We ran LAK on r²SCAN geometries on an In atom (bonded to 6 O; 3.90 Å from the defect) at an O vacancy holding two H (charge 0; as two H on metals; the missing O was bonded to 2 In and 2 Zn; nearest metals In at 2.1 Å, Zn at 2.3 Å, In at 2.4 Å, Zn at 2.6 Å and Zn at 3.7 Å) in amorphous indium gallium zinc oxide with an atomic ratio of In:Ga:Zn = 5:1:3 (remark: such values missed their lab check, which had only other elements; a learned potential made the glass) and found that its C_Q (e²qQ/h) of ¹¹⁵In is 215 MHz.

When an In atom (bonded to 5 O; 3.99 Å from the defect) at an O vacancy (charge 0; the missing O was bonded to 2 In and 2 Zn; nearest metals In at 1.7 Å, Zn at 1.7 Å, In at 2.4 Å, Zn at 2.7 Å and Zn at 3.1 Å) in amorphous In-Ga-Zn oxide (In:Ga:Zn = 5:1:6) is calculated with DFT (r2SCAN) (remark: such values missed their lab check, which had only other elements; a learned potential made the glass), the C_Q (e²qQ/h) of ¹¹⁵In is 115 MHz and the asymmetry parameter of the nuclear quadrupole interaction is 0.38.

We ran HSE06 on r²SCAN geometries on an In atom (bonded to 5 O; 3.74 Å from the defect) (the lower in coupling of 2 such) at an O vacancy holding two H (charge 0; as two H on metals; the missing O was bonded to 2 In and 1 Ga; nearest metals Ga at 1.9 Å, In at 2.0 Å, In at 2.1 Å, In at 3.4 Å and In at 3.8 Å) in amorphous In-Ga oxide (In:Ga = 2:1) (remark: such values missed their lab check, which had only other elements; a learned potential made the glass; the structure isn't a minimum in HSE06; includes a lasting rearrangement of the glass) and found that its C_Q (e²qQ/h) of ¹¹⁵In is -383 MHz.

When an In atom (bonded to 5 O; to 6 O without the defect; 2.58 Å from the defect) at interstitial H (charge +1; as a hydroxyl; nearest metals Ga at 2.4 Å, In at 2.6 Å, In at 2.8 Å, In at 2.9 Å and Zn at 3.2 Å) in amorphous indium gallium zinc oxide with an atomic ratio of In:Ga:Zn = 10:1:1 is calculated with DFT (r2SCAN) (remark: such values missed their lab check, which had only other elements; a learned potential made the glass; includes a lasting rearrangement of the glass), the C_Q (e²qQ/h) of ¹¹⁵In is 300 MHz and the asymmetry parameter of the nuclear quadrupole interaction is 0.03.

When an In atom (bonded to 5 O at 2.09 to 2.21 Å) in amorphous In-Zn-O with In:Zn = 1:2 (pristine structure from quench run 3) is calculated with LAK on r²SCAN geometries (remark: such values missed their lab check, which had only other elements; a learned potential made the glass), the C_Q (e²qQ/h) of ¹¹⁵In is 210 MHz.

We ran DFT (r2SCAN) on an In atom (bonded to 6 O; 3.70 Å from the defect) at interstitial H (charge -1; as a hydroxyl; nearest metals Ga at 2.5 Å, Ga at 2.6 Å, In at 2.7 Å, In at 3.2 Å and Ga at 3.2 Å) in amorphous In-Ga-O with In:Ga = 1:2 (remark: such values missed their lab check, which had only other elements; a learned potential made the glass; metals trap two of the electrons, and in HSE06 such forms are almost never as stable as charge +1) and found that its C_Q (e²qQ/h) of ¹¹⁵In is -129 MHz and its asymmetry parameter of the nuclear quadrupole interaction is 0.37.

We ran DFT (r2SCAN) on an In atom (bonded to 6 O; 3.22 Å from the defect) at interstitial H (charge +1; as a hydroxyl; nearest metals In at 2.4 Å, In at 2.6 Å, In at 2.7 Å, Ga at 2.8 Å and Ga at 2.8 Å) in amorphous indium gallium zinc oxide with an atomic ratio of In:Ga:Zn = 4:1:1 (remark: such values missed their lab check, which had only other elements; a learned potential made the glass; includes a lasting rearrangement of the glass) and found that its C_Q (e²qQ/h) of ¹¹⁵In is -240 MHz and its asymmetry parameter of the nuclear quadrupole interaction is 0.37.

When an In atom (bonded to 7 O at 2.10 to 2.53 Å) in amorphous In-Zn-O with In:Zn = 5:1 (pristine structure from quench run 6) is calculated with r²SCAN with semicore states (remark: such values missed their lab check, which had only other elements; a learned potential made the glass), the C_Q (e²qQ/h) of ¹¹⁵In is -293 MHz.

When an In atom (bonded to 5 O at 2.06 to 2.31 Å) in amorphous indium gallium zinc oxide with an atomic ratio of In:Ga:Zn = 1:1:4 (pristine structure from quench run 5) is calculated with r²SCAN with semicore states (remark: such values missed their lab check, which had only other elements; a learned potential made the glass), the C_Q (e²qQ/h) of ¹¹⁵In is -301 MHz.

When an In atom (bonded to 5 O; 3.78 Å from the defect) at an O vacancy (charge +2; the missing O was bonded to 2 In and 2 Ga; nearest metals Ga at 2.0 Å, Ga at 2.1 Å, In at 2.4 Å, In at 2.5 Å and Ga at 3.2 Å) in amorphous In-Ga-O with In:Ga = 1:1 is calculated with LAK on r²SCAN geometries (remark: such values missed their lab check, which had only other elements; a learned potential made the glass), the C_Q (e²qQ/h) of ¹¹⁵In is -207 MHz.

When an In atom (bonded to 5 O; to 6 O without the defect; 2.57 Å from the defect) at an O vacancy holding one H (charge +1; as H on metal; the missing O was bonded to 2 In and 2 Ga; nearest metals Ga at 1.8 Å, Ga at 2.1 Å, In at 2.5 Å, In at 2.6 Å and In at 3.6 Å) in amorphous indium gallium zinc oxide with an atomic ratio of In:Ga:Zn = 3:2:1 is calculated with LAK on r²SCAN geometries (remark: such values missed their lab check, which had only other elements; a learned potential made the glass), the C_Q (e²qQ/h) of ¹¹⁵In is 345 MHz.

We ran LAK on r²SCAN geometries on an In atom (bonded to 5 O; to 6 O without the defect; 2.37 Å from the defect) at an O vacancy holding one H (charge +1; as H on metal; the missing O was bonded to 2 In and 2 Zn; nearest metals Zn at 2.0 Å, In at 2.1 Å, In at 2.4 Å, Zn at 2.5 Å and Zn at 3.5 Å) in amorphous indium gallium zinc oxide with an atomic ratio of In:Ga:Zn = 2:1:3 (remark: such values missed their lab check, which had only other elements; a learned potential made the glass) and found that its C_Q (e²qQ/h) of ¹¹⁵In is 205 MHz.